Calculated properties

Cs₃K₂YF₉ (P-3m1) by r2SCAN meta-GGA => spontaneous magnetization 0.035 T, spin polarization at the Fermi level -100 %
La₂YbNbO₆ (P2₁/c) by r2SCAN meta-GGA => mean Bader charge on lanthanum atoms 2.07 e, mean Bader charge on ytterbium atoms 1.74 e, mean Bader charge on niobium atoms 2.41 e, mean Bader charge on oxygen atoms -1.38 e